At the GGA-PBE level, a (10-10)-oriented surface of TaAl (R-3m, no. 166) (6.7 Å film) shows a mean distance to the closest neighbouring atom of 2.775 Å, a slab thickness d between the centres of the outermost atoms of 4.919 Å and a smallest interatomic separation of 2.760 Å. At the GGA-PBEsol level, a (010)-oriented film of PbCO3 (about 8 Å thick, with Se for the outermost O) shows a mean distance to the closest neighbouring atom of 1.599 Å, a thickness d from the bottommost to the topmost atom of 8.533 Å and a dNN between a substituted site and the rest of the film of 1.887 Å. At the GGA-PBEsol level, the (100) surface of LiGaSSe (Pmn21) (9.7 Å film) shows a mean distance to the closest neighbouring atom of 2.339 Å, a slab thickness d between the centres of the outermost atoms of 8.686 Å and a smallest interatomic separation of 2.246 Å. According to GGA-PBEsol, a (100) film of SnGe (about 11 Å thick, with Pb for the outermost Sn) has a mean distance to the closest neighbouring atom of 2.725 Å, a thickness d from the bottommost to the topmost atom of 10.05 Å and a dNN between a substituted site and the rest of the film of 2.869 Å. At the GGA-PBE level, a (1 0 0)-oriented surface of ordered Cd0.2Zn0.8Te (I-4m2, no. 119) (6.6 Å film) shows a mean distance to the closest neighbouring atom of 2.662 Å, a slab thickness d between the centres of the outermost atoms of 4.982 Å and a smallest interatomic separation of 2.629 Å. At the GGA-PBEsol level, a (1 1 0)-oriented surface of CsLi2Cl3 (Cmcm, no. 63) (7.3 Å film) shows a mean distance to the closest neighbouring atom of 2.490 Å, a slab thickness d between the centres of the outermost atoms of 5.937 Å and a smallest interatomic separation of 2.259 Å. At the rev-vdW-DF2 level, a free-standing 2D crystal of Ta2PdSe6 (C2/m, no. 12) (2 layers) shows a mean distance to the closest neighbouring atom of 2.542 Å, a thickness d from the bottommost to the topmost atom of 10.14 Å and a mean interlayer spacing ⟨d⟩ of 6.228 Å. At the r²SCAN level, a (1 0 0)-oriented surface of Bi2NbVO8 (I-4m2, no. 119) (7.4 Å film) shows a mean distance to the closest neighbouring atom of 1.856 Å, a slab thickness d between the centres of the outermost atoms of 6.282 Å and a smallest interatomic separation of 1.659 Å. At the LDA level, a (10-10)-oriented surface of 2H delafossite CuGaO2 (5.1 Å film) shows a mean distance to the closest neighbouring atom of 1.831 Å, a slab thickness d between the centres of the outermost atoms of 4.162 Å and a smallest interatomic separation of 1.807 Å. At the GGA-PBE level, a (1 1 1)-oriented surface of face-centered cubic Ag (4.8 Å film) shows a mean distance to the closest neighbouring atom of 2.930 Å, a slab thickness d between the centres of the outermost atoms of 2.431 Å and a smallest interatomic separation of 2.930 Å. At the GGA-PBE level, the (11-20) surface of AlB2-type VB2 (P6/mmm) (7.5 Å film) shows a mean distance to the closest neighbouring atom of 1.896 Å, a slab thickness d between the centres of the outermost atoms of 6.030 Å and a smallest interatomic separation of 1.683 Å. According to GGA-PBE, a (11-20)-oriented surface of ScVC2 (R-3m, no. 166) (4.6 Å film) has a mean distance to the closest neighbouring atom of 2.056 Å, a slab thickness d between the centres of the outermost atoms of 3.185 Å and a smallest interatomic separation of 1.967 Å. According to r²SCAN, a (1 1 0)-oriented surface of SrHf5 (P2/m, no. 10) (5.6 Å film) has a mean distance to the closest neighbouring atom of 2.886 Å, a slab thickness d between the centres of the outermost atoms of 5.617 Å and a smallest interatomic separation of 2.701 Å. At the GGA-PBEsol level, the (110) surface of NbP (I41md) (8.2 Å film) shows a mean distance to the closest neighbouring atom of 2.461 Å, a slab thickness d between the centres of the outermost atoms of 7.149 Å and a smallest interatomic separation of 2.380 Å. According to GGA-PBE, a (1 1 0)-oriented surface of Ta2VC3 (I4/mmm, no. 139) (4.4 Å film) has a mean distance to the closest neighbouring atom of 2.097 Å, a slab thickness d between the centres of the outermost atoms of 2.221 Å and a smallest interatomic separation of 2.039 Å. At the GGA-PBE level, a (1 0 0)-oriented surface of FeTeSe (Pmn21, no. 31) (5.6 Å film) (remark: doubtful) shows a mean distance to the closest neighbouring atom of 2.298 Å, a slab thickness d between the centres of the outermost atoms of 3.840 Å and a smallest interatomic separation of 2.204 Å. According to GGA-PBE, the (11-20) surface of PtNiAl3 (P3m1) (6.2 Å film) has a mean distance to the closest neighbouring atom of 2.472 Å, a slab thickness d between the centres of the outermost atoms of 4.247 Å and a smallest interatomic separation of 2.405 Å. According to GGA-PBE, a (1 0 0)-oriented surface of YTeF (P4/nmm, no. 129) (12.2 Å film) has a mean distance to the closest neighbouring atom of 2.545 Å, a slab thickness d between the centres of the outermost atoms of 11.97 Å and a smallest interatomic separation of 2.224 Å. At the LDA level, a (0 1 0)-oriented surface of ordered Sn0.5Ge0.5S (Cm, no. 8) (5.8 Å film) shows a mean distance to the closest neighbouring atom of 2.416 Å, a slab thickness d between the centres of the outermost atoms of 3.903 Å and a smallest interatomic separation of 2.202 Å. At the LDA level, a (0 1 0)-oriented surface of InSb (Pmmn, no. 59) (14.6 Å film) shows a mean distance to the closest neighbouring atom of 2.971 Å, a slab thickness d between the centres of the outermost atoms of 12.05 Å and a smallest interatomic separation of 2.939 Å. At the GGA-PBEsol level, a (1 0 0)-oriented surface of NbMo (Cmmm, no. 65) (8.0 Å film) shows a mean distance to the closest neighbouring atom of 2.657 Å, a slab thickness d between the centres of the outermost atoms of 6.282 Å and a smallest interatomic separation of 2.596 Å. According to GGA-PBEsol, a (0001)-oriented surface of corundum-type In2O3 (R-3c, no. 167) (9.7 Å film) has a mean distance to the closest neighbouring atom of 2.082 Å, a slab thickness d between the centres of the outermost atoms of 7.358 Å and a smallest interatomic separation of 1.993 Å. According to GGA-PBE, a (1 1 1)-oriented surface of L12 Fe3Ge (6.3 Å film) has a mean distance to the closest neighbouring atom of 2.525 Å, a slab thickness d between the centres of the outermost atoms of 4.613 Å and a smallest interatomic separation of 2.510 Å. At the GGA-PBE level, the (010) surface of Cd4SSe3 (Cm) (10.8 Å film) shows a mean distance to the closest neighbouring atom of 2.594 Å, a slab thickness d between the centres of the outermost atoms of 9.127 Å and a smallest interatomic separation of 2.480 Å. According to rev-vdW-DF2, a free-standing 2D crystal of ordered GeS0.5Se0.5 (P21/m, no. 11) (1 layer) has a mean distance to the closest neighbouring atom of 2.468 Å, a thickness d from the bottommost to the topmost atom of 2.504 Å, an a-axis length of 3.831 Å and a lattice constant b of 4.283 Å. According to GGA-PBEsol, a (1 0 0)-oriented surface of In2BSb3 (Imm2, no. 44) (8.4 Å film) has a mean distance to the closest neighbouring atom of 2.446 Å, a slab thickness d between the centres of the outermost atoms of 7.027 Å and a smallest interatomic separation of 2.235 Å. According to LDA, a (0001)-oriented surface of D019 Mg3Sn (12.8 Å film) has a mean distance to the closest neighbouring atom of 3.060 Å, a slab thickness d between the centres of the outermost atoms of 10.23 Å and a smallest interatomic separation of 3.045 Å. According to GGA-PBEsol, a (1 1 0)-oriented surface of ReSTe (F-43m, no. 216) (8.8 Å film) has a mean distance to the closest neighbouring atom of 2.423 Å, a slab thickness d between the centres of the outermost atoms of 7.609 Å and a smallest interatomic separation of 2.227 Å. According to GGA-PBE, a (0 0 1)-oriented surface of MoAl12 (Im-3, no. 204) (3.8 Å film) has a mean distance to the closest neighbouring atom of 2.698 Å, a slab thickness d between the centres of the outermost atoms of 2.741 Å and a smallest interatomic separation of 2.678 Å. According to r²SCAN, the (11-20) surface of MgCdSSe (P3m1) (8.3 Å film) has a mean distance to the closest neighbouring atom of 2.459 Å, a slab thickness d between the centres of the outermost atoms of 6.671 Å and a smallest interatomic separation of 2.365 Å. According to GGA-PBE, a (0 1 0)-oriented surface of SnSi2CGe2 (Imm2, no. 44) (7.8 Å film) has a mean distance to the closest neighbouring atom of 2.239 Å, a slab thickness d between the centres of the outermost atoms of 6.893 Å and a smallest interatomic separation of 1.945 Å. According to GGA-PBEsol, a (001)-oriented film of MnO (about 11 Å thick, with Mg for the outermost Mn) has a mean distance to the closest neighbouring atom of 2.128 Å, a thickness d from the bottommost to the topmost atom of 8.784 Å and a dNN between a substituted site and the rest of the film of 2.064 Å.